DFT results

Compound  Symmetry  System  Method  50% thermal conductivity accumulation frequency [cm⁻¹]  90% thermal conductivity accumulation frequency [cm⁻¹]
trigonal BiMg3Sb  P3m1, #156  at 300 K  r²SCAN+rVV10  39  100
tetragonal In2AuCuTe4  I-42m, #121  at 300 K  r²SCAN+rVV10  39  70